Within r²SCAN (VASP), O/Ru(0001) after exposure to 30 L of O2 at 450 K is found to have a differential adsorption energy of atomic oxygen at the coverage reached of -2.40 eV and an E_ads,avg(O) of -2.74 eV.